crystal & symmetry & functional & lowest zone-center optical phonon frequency (negative if imaginary) [cm-1] \\
\hline
LiBeAs & P6_3mc, hexagonal & MACE-MPA-0 (machine-learned potential) & 133.9 \\
Ir6NiGa5 & Immm & PET-OMat-S (machine-learned potential) & 71.91 \\
ZrTi2Nb6 & C2/m, monoclinic & PET-MAD-S 1.6 (machine-learned potential) & 76.11 \\
LaAu3As2 & P-1 & GGA-PBEsol & 28.27 \\
ordered CdSn0.5Si0.5P2 & I-4, tetragonal & GGA-PBEsol & 59.58 \\
FePtCu2 & I-4m2, tetragonal & SevenNet-0 (machine-learned potential) & 114.6 \\
ordered Mg0.2Hg0.8Se0.2Te0.8 & Imm2, orthorhombic & PET-MAD-S 1.6 (machine-learned potential) & 17.87 \\
Mo3Cr & P4/mmm & GGA-PBEsol & 136.1 \\